DFT (r2SCAN) run on Ge3Sn3N8 (R-3m), Bi substituting for Sn, 1 in 6 finished: lattice constant a = 6.175 Å, lattice constant c = 15.08 Å, mean distance from the doped site to its 6 nearest neighbours = 2.263 Å, change in volume per atom = 2.547 %
revPBE+D3 run on InSbSeTe2 (R3m), sheet, 1 layer (remark: doubtful) finished: ionization potential = 5.23 eV
DFT (LDA) run on Co2Mn(0001) surface (P-3m1), thickness t = 11.9 Å (remark: doubtful: it includes the strain energy of another functional's geometry) finished: surface energy = 2.75 J/m2
DFT (r2SCAN) run on AuSb2 (Pa-3), Bi substituting for Sb, 12.5% Bi finished: lattice constant a = 6.764 Å, mean distance from the doped site to its 4 nearest neighbours = 2.892 Å, change in volume per atom = 1.388 %
DFT-PBE run on C2SiTa(11-20) surface (R3m), thickness t = 8.0 Å finished: surface energy = 1.82 J/m2
DFT (r2SCAN) run on potassium tetrafluoronickelate(II) (I4/mmm), Mg_Ni, substituted fraction x = 1/4 (remark: doubtful: it includes the strain energy of another functional's geometry) finished: substitution energy = -4.64 eV
DFT-PBE run on BaHfO2 (R3m) (remark: doubtful) finished: density of states within about 0.2 eV of the Fermi level = 0.235 states/eV per atom
AM05 run on CuLi5O2S (P4/mmm) finished: calculated widest gap near the Fermi level = 2.469 eV, calculated gap between filled and empty levels = 2.469 eV